DFT results

Within rev-vdW-DF2, AlH(acac) adsorbed on the Al/Sc-terminated (111) surface of Al3Sc (acac: acetylacetonate) is found to have a Al-H bond length within the adsorbate of 1.66 Å.
Within rev-vdW-DF2, AlH(N(CH3)2)2 on the Al/Rh-terminated RhAl(110) surface is found to have a Al-H bond length within the adsorbate of 1.94 Å.